Task: estimate the HSE06 on r2SCAN geometries result for an O atom (bonded to 2 In and 2 Zn at 1.98 to 2.23 Å) in InGaZnO4 in the amorphous state (quenched structure 6, no defects) (remark: such values missed their lab check; a learned potential made the glass).
Answer: ¹⁷O C_Q -1.95 MHz